Calculated properties

[r²SCAN] niobium carbide (space group No. 225), oxygen diffusing interstitially, kick-out configuration with O in place of C at the energy minimum, taken at the highest saddle for 3D migration, with 4 C and 3 Nb around O: lower O vibrational frequency ħω normal to the jump path in a rigid host lattice = 76 meV, higher vibrational energy ħω of O perpendicular to the migration path (host atoms fixed) = 76 meV
[r²SCAN] divanadium nitride (space group No. 162), one O atom captured by the N monovacancy, lowest in energy of the symmetry-distinct N sites, O–V coordination number 6: O vibrational energy ħω (lowest of three modes, frozen host lattice) = 62 meV, O LVM energy (middle of 3 modes, fixed host) = 64 meV, highest vibrational mode energy ħω of O (host atoms fixed) = 64 meV